HSE06 gives Y2Ag4In3 [No. 164] a calculated band gap of 0.00 eV.

r²SCAN+D3(BJ) predicts that ordered In0.5Al0.5As0.75Sb0.25 [No. 42] has a calculated band gap of 0.91 eV.

HSE06 gives In5GaAlP7 [No. 160] a calculated band gap of 1.47 eV.

MS2 predicts that TaTe3Se [No. 40] has a calculated band gap of 0.00 eV.

HSE06 predicts that Cu2NiO2 [No. 15] (spins 90° spiral) (remark: doubtful) has a calculated band gap of 1.74 eV.

r²SCAN+rVV10 predicts that CoPd5 [No. 187] has a calculated band gap of 0.00 eV.

HSE06 predicts that KLaTi2O6 [No. 12] has a calculated band gap of 5.16 eV.

HSE06 predicts that In2Se [No. 12] has a calculated band gap of 0.00 eV.